DFT results

## 4H-SiC (No. 186), Be_C, Wyckoff 2a site with 4 Si neighbours, mean distance 1.89 Å, chemical potentials set to the elemental phases
rev-vdW-DF2 with HSE06 band edges results
remark: not checked against measurements
formation energy with Fermi level in mid gap: 5.53 eV
most stable charge with Fermi level in mid gap: 0.00 e

## ordered Hf0.5Zr0.5O2 (No. 4), W_Zr, ordered compound, μi set to the pure elements
HSE06 results
remark: a hybrid suits this metal reservoir poorly; not checked against measurements
formation energy with Fermi level in mid gap: 5.38 eV
most stable charge with Fermi level in mid gap: 2 e
formation energy with Fermi level at valence band top (charge +2): -0.37 eV
formation energy with Fermi level at valence band top (charge +1): 2.69 eV
formation energy with Fermi level at valence band top (charge 0): 6.13 eV
formation energy with Fermi level at valence band top (charge -1): 10.87 eV

## anatase (TiO2), P_i, using elemental reference phases for the atomic chemical potentials
r2SCAN with HSE06 band edges results
remark: a lower state may be missing; an unsure finite-size correction; not checked against measurements
formation energy with Fermi level in mid gap: -5.94 eV
most stable charge with Fermi level in mid gap: 5 e

## monoclinic HfO2, Fe_i, using elemental reference phases for the atomic chemical potentials
HSE06 results
remark: a lower state may be missing; a hybrid suits this metal reservoir poorly; not checked against measurements
formation energy with Fermi level in mid gap: 1.73 eV
most stable charge with Fermi level in mid gap: 2 e
formation energy with Fermi level at valence band top (charge +4): -5.81 eV
formation energy with Fermi level at valence band top (charge +3): -5.68 eV
formation energy with Fermi level at valence band top (charge +2): -3.96 eV
formation energy with Fermi level at valence band top (charge +1): -0.50 eV

## c-BN, Sb_B, using elemental reference phases for the atomic chemical potentials
r2SCAN with HSE06 band edges results
remark: not converged with the cell's size; an unsure finite-size correction; not checked against measurements
formation energy with Fermi level in mid gap: 13.82 eV
most stable charge with Fermi level in mid gap: 2 e

## 3R-MoS2 (R3m), O on S's site, on the 3a site with 3 Mo neighbours at a mean 2.40 Å, with the pure elements as reservoirs
r2SCAN+rVV10 with HSE06 band edges results
remark: not checked against measurements
formation energy with Fermi level in mid gap: -1.23 eV
most stable charge with Fermi level in mid gap: 0.00 e

## baddeleyite (ZrO2), Cd_Zr, using elemental reference phases for the atomic chemical potentials
r2SCAN with HSE06 band edges results
remark: not checked against measurements
formation energy with Fermi level in mid gap: 8.29 eV
most stable charge with Fermi level in mid gap: -2 e